Computed values

With r2SCAN+U, we obtain for MnV3Sb2(PO4)6 (space group P1) a magnetisation of 0.25 T.
With r2SCAN, we obtain for Co12LaB6 (space group R-3m) a magnetisation of 0.59 T and a spin polarisation at Fermi level of -26 %. When it is measured, the saturation moment per atom is 0.285 μB (5 K, at 5 T).
Calculations on AlPd5Nb (space group P4/mmm) with r2SCAN yield a magnetisation of 0.034 T and a spin polarisation at Fermi level of 47 %.
With r2SCAN, we obtain for NaPu2F8 (space group P-1) a magnetisation of 0.69 T and a spin polarisation at Fermi level of 100 %.